DFT results

1. L12 Fe3Pt, titanium on the iron site, 1/24 substitution: DFT-PBEsol (remark: doubtful) lattice constant a 3.677 angstrom, average bond length at the dopant site (12 nearest neighbors) 2.641 angstrom, relative change in mean atomic volume 0.343 %
2. CoNi2B (P1, No. 1): DFT (r2SCAN) average DOS within approximately ±0.4 eV of the Fermi level 0.769 states/eV per atom, spin polarization ratio near the Fermi energy -48.54 %, largest local magnetic moment (spin contribution) 1.835 μB
3. Hf2TiS5Se, Sb substituting for Hf (next to 6 S) in a sheet, 16.7% Sb: sX-LDA largest local magnetic moment (spin contribution) 0.119 μB
4. IrRhAl4 (C2/m, No. 12): DFT-PBEsol (remark: without LO-TO splitting) highest optical phonon frequency at Γ 437 cm⁻¹
5. Zr3AlC2 MAX phase, silicon on the carbon site, 1/16 substitution: HSE12s average DOS within approximately ±0.4 eV of the Fermi level 0.231 states/eV per atom
6. (110) Ag7Al3 surface (Pmm2, No. 25), film 9.4 angstroms in thickness: hybrid DFT (HSE06) average DOS within approximately ±0.2 eV of the Fermi level 0.260 states/eV per atom
7. Li2ScMnS4 (P2/m, No. 10), cadmium on the scandium site, 1/4 substitution: r²SCAN+rVV10 (remark: doubtful: it includes the strain energy of another functional's geometry) substitutional energy 4.8 eV
8. Cd2Zn4S5Se (Cm), neutral Zn-on-Cd antisite (next to 4 S), 36-atom cell, from the pure elements: TM (remark: doubtful: it includes the strain energy of another functional's geometry) defect formation enthalpy ΔH_f -0.3 eV
9. (100) LiSrBi surface (P4/nmm, No. 129), film 7.2 angstroms in thickness: hybrid DFT (HSE06) ionization energy 3.3 eV
10. (0001) Au3Ag surface (P63/mmc, No. 194), film 7.2 angstroms in thickness: DFT (r2SCAN) surface energy γ 0.8 J/m2
11. CaF2 (Fm-3m, No. 225), palladium on the calcium site, 1/8 substitution: DFT (r2SCAN) substitutional energy 9.1 eV
12. YScAgCu (P4mm, No. 99), neutral silver antisite on the yttrium site, 32-atom host supercell: DFT (r2SCAN) average DOS within approximately ±0.4 eV of the Fermi level 0.701 states/eV per atom